[r2SCAN] orthorhombic UReB₄ (space group Pbam, no. 55): nearest neighbours (B–B) = 1.73 Å, nearest neighbours (Re–B) = 2.29 Å, nearest neighbours (U–B) = 2.66 Å
[r²SCAN shifted to the HSE06 gap with spin–orbit coupling] orthorhombic LaBi₂TaO₇ (space group Imma, no. 74): refractive index at 589 nm (along a) = 2.61, refractive index at 589 nm (along b) = 2.55, refractive index at 589 nm (along c) = 2.52
[r2SCAN] cubic ordered V₃Ga₀.₅Al₀.₅ (space group Pm3̄, no. 200): computed band gap = 0.0 eV
[r²SCAN with spin–orbit coupling] orthorhombic C₆H₄N₄O₂Zn (space group P2₁2₁2₁, no. 19): valence spin splitting = 3 meV, conduction spin splitting = 0.00 meV